Simulation summary

NaFeSnO4 (space group Pnma) by r2SCAN+U => formation energy -1.86 eV/atom
AuTaO₃ (space group C2/m, No. 12) by r2SCAN+rVV10 => formation energy -2.12 eV/atom